r2SCAN on HSE06 geometries run on monoclinic ZrO2 (P21/c), As on O's site, charge 0, spin 1/2, on the O site with 3 Zr at a mean 2.09 Å, about C1 symmetry, nucleus: O with 4 Zr at 2.18 to 2.27 Å, 2.81 Å from the atom with the most spin (remark: this charge is never the stable one; in a test radical the isotropic part was over 25% off the all-electron value) finished: isotropic ¹⁷O hyperfine coupling a = -43.7 MHz, axial ¹⁷O hyperfine coupling b (A∥ = a + 2b) = -10.3 MHz
r2SCAN with a full core hole run on amorphous InGaZnO4 generated with a cooling rate of 270 K/ps, O atom (neighbours Ga at 1.86 Å (which has 5 O), Ga at 1.87 Å (3 O), Zn at 1.95 Å (5 O); 3.23 Å from the defect) at an O vacancy (charge 0; the missing O was bonded to 1 In, 2 Ga and 1 Zn; nearest metals Ga at 1.5 Å, Zn at 1.7 Å, Ga at 2.4 Å, In at 2.5 Å and In at 3.5 Å), 1 eV broadening, energy scale calibrated to ZnO's measured peak (remark: such values missed their lab check; a learned potential made the glass) finished: onset of the O K-edge absorption (where the cross-section reaches 0.25 Mb) = 532.40 eV, centroid of the O K-edge absorption (over 528 to 548 eV) = 538.75 eV, peak energy of the O K-edge absorption (1st of 3 peaks) = 535.4 eV, peak energy of the O K-edge absorption (2nd of 3 peaks) = 539.5 eV, peak energy of the O K-edge absorption (3rd of 3 peaks) = 541.9 eV